Calculations on the (C_Al–V_O) defect complex in sapphire (Al2O3) (defect charge 0, electron spin 1/2, point symmetry ~C1) with r2SCAN on HSE06 geometries (remark: this charge is never the stable one) yield an integrated spin density summed over all Al sites of 0.06 electrons, an integrated spin density summed over all C sites of 0.76 electrons and an integrated spin density summed over all O sites of 0.18 electrons.